DD-RSH-CAM predicts that interstitial Au in ZnInGaO4 [R3m] (remark: the guest may have taken a host atom's site; this charge state isn't settled) has a d_NN(Au–O) at q = +3 of 1.94 Å.
hybrid DFT (HSE06) predicts that interstitial Au in ZrO2 [Pca21] (remark: this charge state isn't settled) has a d_NN(Au–O) at q = -3 of 2.40 Å.